Computed values

At the r2SCAN shifted to the HSE06 gap level, Y3SbO3 (C2/m, monoclinic) shows a refractive index at long wavelengths of 2.80, an electronic permittivity of 7.84, a refractive index at 589 nm of 2.96, a birefringence at long wavelengths of 0.547, a birefringence at 589 nm of 0.335 and an onset of direct absorption at 1 per μm of 1.66 eV.